DFT results

According to HSE, neutral Zn<sub>i</sub> in LaPt<sub>2</sub>Zn<sub>2</sub> [P4/mmm, #123] (30-atom host supercell) has a density of states within about 0.4 eV of the Fermi level of 0.390 states/eV per atom.

According to SevenNet-0 (machine-learned potential), NiSnSb2 [P3m1] (remark: doubtful: it relaxed to a cell whose proportions differ from the given one's by over 8%; without LO-TO splitting) has a highest zone-center phonon frequency of 228 cm-1.